First-principles data

We ran r²SCAN on r²SCAN+rVV10 geometries on a C atom (in a molecule with no bond to the surface; bonded to 3 H and Si; one of 2 alike) of intact adsorbed SiMe2(NMe2)2 on 1 ML H(fcc)/Ru(0001) (coverage 0.99 per nm²) (remark: at best metastable, as a reacted form is lower; the hole is probably overscreened in this small cell; a charge-transfer final state, so the main line may lie higher) and found that its Bader charge of C (with the core hole, counting its charge) is -1.38 e and its adsorbate's gain of Bader electrons with the core hole (which overstates the charge transfer) is 0.47.
When a C atom (in C2H7O3Si; bonded to 3 H and O; one of 2 alike) of the adsorbed product of the step O-Si(OMe)3* + H2O → O-Si(OH)(OMe)2* + MeOH (earlier: Si(OMe)4 binds at O-H and loses OMe as MeOH) on a-SiO2 with OH coverage of 4.1 nm⁻² (coverage 0.69 per nm²) is calculated with r²SCAN on r²SCAN+rVV10 geometries (remark: one small patch, and a learned potential made the glass; the surface is metastable, as it has a lower form; the product may have lower forms), the Bader charge of C (ground state) is 0.51 e, the Bader charge of C (with the core hole, counting its charge) is -0.54 e, the adsorbate's gain of Bader electrons with the core hole (which overstates the charge transfer) is 0.06 and the range of the initial-state C 1s shifts over the like atoms (highest less lowest) is 0.29 eV.
When F on C's site next to Ge on Si's site in 4H-SiC (space group P63mc) (4H polytype, charge +1, on the C site with 4 Si at 1.89 Å and the Si site with 4 C at 1.89 to 1.90 Å) is calculated with r2SCAN, the Bader charge of C (one atom 2.4 Å from the defect's centre) is -2.42 e, the Bader charge of Si (one atom 2.4 Å from the defect's centre, the lower in value of 2 sorts there) is 2.17 e, the Bader charge of Si (mean over 2 atoms 2.4 Å from the defect's centre, the higher in value of 2 sorts there) is 2.83 e, the Bader charge of C (mean over 2 atoms 2.8 Å from the defect's centre) is -2.46 e, the Bader charge of C (mean over 2 atoms 3.0 Å from the defect's centre) is -2.79 e and the Bader charge of C (mean over 2 atoms 3.1 Å from the defect's centre) is -2.75 e.
We ran r²SCAN on r²SCAN+rVV10 geometries on a C atom (in C4H10O3P; bonded to 3 H and C) of reacted BuPO3H2 (split into C4H10O3P (on Hf) and H (on O)) on a-HfO2 with OH coverage of 6.7 nm⁻² (coverage 0.42 per nm²) (remark: one small patch, and a learned potential made the glass; other products may be lower) and found that its Bader charge of C (ground state) is -0.03 e, its Bader charge of C (with the core hole, counting its charge) is -1.11 e and its adsorbate's gain of Bader electrons with the core hole (which overstates the charge transfer) is 0.05.
We ran r²SCAN on r²SCAN+rVV10 geometries on a C atom (in C4H12N2Si; bonded to 2 H and N) of the adsorbed product of the step N-SiH(NMe2)2* + H → N-SiH(NMe2)(NMeCH2)* + H2 (earlier: SiH(NMe2)3 binds at N-H and loses NMe2 as HNMe2) on β-Si3N4(0001) with 6.0 NH2 and 6.0 NH per nm² (coverage 0.67 per nm²) (remark: the product may have lower forms) and found that its Bader charge of C (ground state) is 0.32 e and its local spin moment of C (ground state) is 0.38 μB.
We ran r²SCAN on r²SCAN+rVV10 geometries on a C atom (bonded to 3 H and C; one of 2 alike) of intact adsorbed HNEt2 on bare (111)-oriented copper surface (coverage 1.14 per nm²) (remark: the hole is probably overscreened in this small cell) and found that its Bader charge of C (with the core hole, counting its charge) is -1.12 e and its adsorbate's gain of Bader electrons with the core hole (which overstates the charge transfer) is 0.35.